DFT results

Calculations on PbSnTe$_{2}$ in P4/mmm, tetragonal with r²SCAN+rVV10 yield a B$_{0}$ of 46 GPa.